First-principles data

Task: estimate the hybrid DFT (HSE06) result for RbLiN₂O₆ (C2/c, No. 15).
Answer: calculated minimum direct band gap 5.34 eV and calculated band-gap energy (incl. SOC) 5.33 eV

Task: estimate the DFT (r2SCAN) result for Rb6(PF6)F6 (R-3).
Answer: calculated minimum direct band gap 0.06 eV

Q: What does hybrid DFT (HSE06) give for AgK₂AsCl₆ (R-3, No. 148)?
A: The calculated minimum direct band gap is 3.38 eV and the calculated band-gap energy (incl. SOC) is 2.43 eV.

Q: What does hybrid DFT (HSE06) give for Am(NO₃)(SO₄)·3H₂O (P2₁/m, No. 11)?
A: The calculated minimum direct band gap is 3.51 eV.

Q: What does DFT (r2SCAN) give for Bi2Ga2Al2O9 (Pbam)?
A: The calculated minimum direct band gap is 3.58 eV and the calculated band-gap energy (incl. SOC) is 3.34 eV.

Task: estimate the hybrid DFT (HSE06) result for MoRb₂Se₄ (Pnma, No. 62).
Answer: calculated minimum direct band gap 1.57 eV and calculated band-gap energy (incl. SOC) 1.55 eV

Q: What does hybrid DFT (HSE06) give for Hf₃Sr₅F₂₂ (P2₁2₁2, No. 18)?
A: The calculated minimum direct band gap is 8.71 eV, the calculated band-gap energy (incl. SOC) is 8.69 eV and the calculated minimum vertical band gap in the presence of SOC is 8.69 eV.

Q: What does hybrid DFT (HSE06) give for PaMg₂Cs₃S₆ (C2/m, No. 12)?
A: The calculated minimum direct band gap is 3.35 eV, the calculated band-gap energy (incl. SOC) is 3.24 eV and the calculated minimum vertical band gap in the presence of SOC is 3.24 eV.

Q: What does hybrid DFT (HSE06) give for NpNdO₄ (R-3m, No. 166) (remark: 4f levels left out)?
A: The calculated minimum direct band gap is 2.48 eV.

Task: estimate the hybrid DFT (HSE06) result for NbUBaO₆ (P-31c, No. 163).
Answer: calculated minimum direct band gap 3.32 eV

Q: What does hybrid DFT (HSE06) give for Nb₇Li₃O₁₉ (P6₃/m, No. 176)?
A: The calculated minimum direct band gap is 3.78 eV and the calculated band-gap energy (incl. SOC) is 3.56 eV.

Task: estimate the hybrid DFT (HSE06) result for Rb3AgSe4 (Immm).
Answer: calculated minimum direct band gap 1.53 eV, calculated band-gap energy (incl. SOC) 0.36 eV and calculated minimum vertical band gap in the presence of SOC 1.52 eV

Q: What does hybrid DFT (HSE06) give for Ru₂PdCsO₈ (C2/m, No. 12)?
A: The calculated minimum direct band gap is 1.17 eV.

Task: estimate the hybrid DFT (HSE06) result for NbMn₂Te₃ (P2₁/m, No. 11).
Answer: calculated minimum direct band gap 1.32 eV

Q: What does hybrid DFT (HSE06) give for TlKSe₃ (Cmc2₁, No. 36)?
A: The calculated minimum direct band gap is 1.03 eV, the calculated band-gap energy (incl. SOC) is 0.82 eV and the calculated minimum vertical band gap in the presence of SOC is 0.84 eV.

Q: What does r2SCAN+U give for RbUWO6 (Imma)?
A: The calculated minimum direct band gap is 1.52 eV and the calculated band-gap energy (incl. SOC) is 1.27 eV.